Sr2Co5B4 (Fmmm) was studied in DFT-PBE, where its ΔHf equals -0.22 eV per atom.
InGaPAs (R3m) ((0001)-plane biaxial strain: +1%) was studied in hybrid DFT (HSE06), where its calculated smallest valence-to-conduction band gap at the same k-point equals 0.677 eV.
Within HSE03, SnGeS2Se2 (P3m1) is found to have a calculated Eg of 0.55 eV.
Within DFT (r2SCAN), ordered Hf0.25Zr0.75O2 (I-42m) (at a pressure of 3 GPa) is found to have a lowest ω_opt(Γ) (< 0 if imaginary) of 86.86 cm^-1.